Calculated properties

CCSD(T)//ωB97X-D3(BJ) gives gaseous SnI (name: tin monoiodide) (remark: not checked against measurements; probably a little low, as the bonds to iodine come out too short) a vertical electron affinity of 1.34 eV and an anion vertical electron detachment energy (VEDE) of 1.55 eV.